{"formula": "tetragonal Au2CuPbTe4", "sg": "I-42m, no. 121", "xc": "PBEsol", "elastic constant C33 [GPa]": 62.32, "elastic constant C44 [GPa]": 16.88, "Poisson's ratio (Hill average)": 0.402, "longitudinal speed of sound in a polycrystal [km/s]": 2.964, "transverse speed of sound in a polycrystal [km/s]": 1.198, "elastic Debye temperature [K]": 129.4}